First-principles data

At the transition-state theory on HSE06-D3(BJ)//r2SCAN+rVV10 level, the reaction SiH3Cl(g) → SiH3* + Cl* (dissociative adsorption) at the two atoms of one dimer (bare Ge and bare Ge) on otherwise H-covered Si(001)-2×1 (2.36 nm² cell) (remark: r2SCAN+rVV10 missed its lab check on barriers) shows a log10 k (s⁻¹) for barrier crossing from the adsorbed state, 800 °C of 10.1 and a log10 k (s⁻¹) for barrier crossing from the adsorbed state, 1000 °C of 10.3.
At the transition-state theory on rev-vdW-DF2//r2SCAN+rVV10 level, the reaction AsH* → As* + H* (decomposition of an adsorbed fragment; the group's H moves to a surface Si atom that is two bonds from its site) bridging the two atoms of one dimer (Si and Si) on otherwise clean Si(001)-(2×1) surface (in-plane supercell area 2.36 nm²) (remark: r2SCAN+rVV10 missed its lab check on barriers; a spin crossing wasn't calculated; the path was followed in a higher electronic state) shows a log₁₀ of the first-order rate constant for barrier crossing at 400 °C, in s⁻¹ of 7.9, a log₁₀ of the first-order rate constant for barrier crossing at 600 °C, in s⁻¹ of 9.0, a log₁₀ of the first-order rate constant for barrier crossing at 800 °C, in s⁻¹ of 9.7 and a log₁₀ of the first-order rate constant for barrier crossing at 1000 °C, in s⁻¹ of 10.2.